reaction MoO2(acac)2* → MoO2(CH3C(O)CHC(CH2)O)(acac)* + H* on Mo(321) precovered with 16.2 B per nm², 1.67 nm² cell, acac: acetylacetonate by harmonic transition-state theory on RPBE//rev-vdW-DF2 (remark: may be too fast, as any rise to the separated fragments isn't counted) => log10(k$_{f}$/s⁻¹) at 200 °C 2.2, log10(k$_{f}$/s⁻¹) at 300 °C 3.9, log10(k$_{f}$/s⁻¹) at 400 °C 5.1, reactive sticking coefficient at 300 °C (log10) -5.9
bare Si$_{0.5}$Ge$_{0.5}$(100) in the p(2×2) buckled-dimer reconstruction, N atom (in H6NSi2; bonded to 2 Si, and to Si of the surface) of reacted trisilylamine (split into SiH3 (on Ge) and H6NSi2 (on Si)), surface concentration Γ = 0.82 nm⁻² by r²SCAN ΔSCF on r²SCAN+rVV10 geometries (remark: its lab check passed, but had no case like this; one random arrangement of the alloy; other products may be lower) => N 1s BE (vs. E$_{vac}$ of the adsorbate-free surface, one-point calibration to experiment) 402.35 eV